Within TASK, In2AlGaO6 [Cm] is found to have a mean electron effective mass of 0.33 m_e.
K4InBr4Cl [I4/m] was studied in r2SCAN+D3(BJ), where its mean electron effective mass equals 0.73 m_e.
Within optB88-vdW, Cs4Pb2Cl4IBr3 [Amm2] is found to have a mean electron effective mass of 0.32 m_e.
PbGeTeO6 [P312] was studied in r2SCAN+rVV10, where its mean electron effective mass equals 0.43 m_e.
Cd2Si2AsP3 [C2] was studied in PBEsol, where its mean electron effective mass equals 0.34 m_e.
Within r²SCAN, Al2Te2Se [I41md] is found to have a mean electron effective mass of 0.44 m_e.
A 2D slab of SnGeO3 [P21/c] (2-layer stack) was studied in LDA, where its mean electron effective mass equals 0.63 m_e.
A 2D slab of ZrSnS4 [C2/c] (2-layer stack) was studied in r2SCAN+D3(BJ), where its mean electron effective mass equals 0.50 m_e.
Within PBEsol, Cs3GaF6 [R-3] is found to have a mean electron effective mass of 0.44 m_e.
Within HSE06, Na3Ca3Sb2Bi [P-62m] is found to have a mean electron effective mass of 0.13 m_e.
Within PBEsol, BeCdSi2P4 [I-4] is found to have a mean electron effective mass of 0.34 m_e.
Within r²SCAN, ordered GeSe0.5Te0.5 [R3m] is found to have a mean electron effective mass of 0.24 m_e.
Within r²SCAN, In2AsPS6 [Imm2] is found to have a mean electron effective mass of 0.53 m_e.
Within MVS, CdPb3SSeTe2 [Fmmm] is found to have a mean electron effective mass of 0.24 m_e.
Within HSE06, Mg4HgPbSe4Te2 [Cm] (remark: doubtful) is found to have a mean electron effective mass of 0.24 m_e.
Within rVV10, a 2D slab of ordered W0.2Mo0.8Se2 [Cm] (thickness 1 layer) is found to have a mean electron effective mass of 0.54 m_e.
A 2D slab of boron monoselenide [Fmm2] (3-layer stack) was studied in HISS (remark: doubtful), where its mean electron effective mass equals 0.29 m_e.
Li4Mg4BiAs3 [P-43m] was studied in PBEsol+D3, where its mean electron effective mass equals 0.19 m_e.
LiRhS2 [P-3m1] was studied in TASK, where its mean electron effective mass equals 0.63 m_e.
Within r²SCAN, Ga3Al2P3Sb2 [Imm2] is found to have a mean electron effective mass of 0.34 m_e.
Rb4AlIn2GaAs4O2 [P1] was studied in PBEsol, where its mean electron effective mass equals 0.16 m_e.
Within r²SCAN, rubidium silanide [P21/m] is found to have a mean electron effective mass of 0.70 m_e.
ScBi2SeS3Cl [Cm] was studied in PBEsol, where its mean electron effective mass equals 0.25 m_e.
Li2Nb2Se3S [P3m1] was studied in PBEsol, where its mean electron effective mass equals 0.50 m_e.
MgZnPb6S8 [P-1] was studied in PBEsol (remark: doubtful), where its mean electron effective mass equals 0.25 m_e.
Within r2SCAN+D3(BJ)-ATM, Li4IrO4 [I4/m] (remark: not the ground state; doubtful) is found to have a mean electron effective mass of 4.37 m_e.
Within r²SCAN, a sheet of ZrTiS4 [P2/m] (2 layers) is found to have a mean electron effective mass of 0.49 m_e.
Zr2TiS6 [C2/m] was studied in vdW-DF-cx (remark: doubtful), where its mean electron effective mass equals 0.61 m_e.
FrAgSnF6 [P312] was studied in SOGGA, where its mean electron effective mass equals 0.61 m_e.
Within HSE06+D3(BJ), Bi2O2BrI [P4mm] is found to have a mean electron effective mass of 0.35 m_e.
Within r²SCAN, Al5GaN5P [R3] is found to have a mean electron effective mass of 0.27 m_e.
MgZnPb4Sn4Te10 [Pm] was studied in PBEsol (remark: doubtful: the gap is so narrow that the bands may be inverted), where its mean electron effective mass equals 0.12 m_e.